r2SCAN+rVV10 gives Rb8FeSb7S16 (space group C2) (remark: the magnetic order is undecided) a magnetic moment of 0.16 μB/atom. LDA gives Zr3Co4Si4 (space group I4/mmm, no. 139) a calculated band gap of 0.00 eV.